Computed values

formula	space group	system	measured	functional	remark	result
tetragonal Ta3Pd2Se	P4/nmm	-	-	DFT-r2SCAN	-	density 13.10 g/cm³; energy above competing phases 82 meV/atom; cohesive energy 6.19 eV/atom; states at Fermi level 0.82 per eV per atom
orthorhombic Zn4In2As3I5	Cmm2	-	-	HSE06 with spin-orbit coupling where it matters, averaged at 300 K	-	mean hole mass in HSE06 0.70 mₑ
tetragonal Li3Pd2H7	I4/mmm	-	-	DFT-r2SCAN	-	formation energy -0.30 eV per atom
rhombohedral Ba2La2MgTi3O12	R-3	(10-17) surface	-	DFT-r2SCAN	-	surface energy 1.10 J/m²
trigonal AlN	P3m1	-	AlN (P63mc): electronic permittivity = 4.6	DFT-r2SCAN	-	electronic permittivity 4.23; lowest optical vibration at Γ 47 cm⁻¹; highest vibration at Γ, with the longitudinal shift 918 cm⁻¹; mean frequency of the polar vibrations 662 cm⁻¹
cubic Mg4P6N12Te	I-43m	-	-	DFT-r2SCAN	-	magnetic moment 0.00 μB per atom
tetragonal Na5Mg3SbN	P4mm	-	-	DFT-r2SCAN	-	density 1.92 g/cm³; energy above competing phases 158 meV/atom; cohesive energy 2.09 eV/atom; states at Fermi level 0.26 per eV per atom
body-centered tetragonal ZnO	-	-	ZnO (P63mc): thermal conductivity = 54 W/(m K) (single crystal, along c, 300 K); ZnO (wurtzite, P63mc): thermal conductivity = 60 W/(m K) (in the basal plane)	DFT-r2SCAN	-	lattice thermal conductivity along a at 300 K by the Boltzmann equation in r2SCAN 24.42 W/(m K); lattice thermal conductivity along b at 300 K by the Boltzmann equation in r2SCAN 24.42 W/(m K); lattice thermal conductivity along c at 300 K by the Boltzmann equation in r2SCAN 28.65 W/(m K); free path beyond which half of the heat is carried at 300 K by the Boltzmann equation in r2SCAN 89.0 nm; mean lattice thermal conductivity with one isotope of each element at 300 K by the Boltzmann equation in r2SCAN 27.56 W/(m K); share of the heat-carrying phonons' scattering that is by four-phonon collisions at 300 K by the Boltzmann equation in r2SCAN 12.6 %
TlBiS4	Ibca	temperature: 900, bands: hse06, doping: 19	-	r²SCAN's bands fitted to HSE06's (with spin-orbit coupling)	-	band gap of the bands used, in HSE06 with spin-orbit coupling, negative for an overlap 0.51 eV
orthorhombic LiBiTe2	Fdd2	(1 0 0) surface	-	r²SCAN+rVV10	-	ionization energy 5.27 eV
tetragonal KSmO2	I4_1/amd	-	-	r²SCAN+rVV10	4f moments left out	magnetic moment 0.00 μB per atom
Cr6AlSi2B6	Cmmm	spin-orbit: if heavy	-	DFT-r2SCAN	-	phonon-limited resistivity at 300 K along the best direction in r2SCAN, with any correction for spin-orbit coupling 7.73 μΩ cm; ratio of the highest to the lowest resistivity by direction in r2SCAN, with any correction for spin-orbit coupling 4.99; phonon-limited resistivity at 77 K by Ziman's formula in r2SCAN, with any correction for spin-orbit coupling 0.74 μΩ cm; rise of the phonon-limited resistivity with temperature at 300 K in r2SCAN, with any correction for spin-orbit coupling 0.493 % per K; Drude lifetime of the electrons at 300 K in r2SCAN, with any correction for spin-orbit coupling 39.7 fs; plasma energy in r2SCAN, with any correction for spin-orbit coupling 2.75 eV